DFT results

According to GGA-PBEsol, a monoclinic NiCu6(100) slab [No. 12] (d_slab = 12.6 Å) has a work function of 4.70 eV.
According to r2SCAN+rVV10, an ultrathin sheet of rhombohedral GeSb2SeTe3 [No. 160] (2-layer stack) (remark: doubtful) has a work function of 4.12 eV.